Calculations on Ru₃OsP₂O₁₀ (space group #12) with N12 (remark: doubtful: it includes the strain energy of another functional's geometry) yield an energy of mixing ΔE_mix (reference states: Os₂PO₅ and Ru₂PO₅, both in space group I41/amd) of -4.660 meV/atom.